With r²SCAN, we obtain for W2RuIr (Pmma, No. 51) an abs. cross section per particle volume (small sphere in water, 400–700 nm) of 8.9 μm²/μm³ and an abs. cross section per particle volume (small sphere in water, 700–1350 nm) of 4.5 μm²/μm³.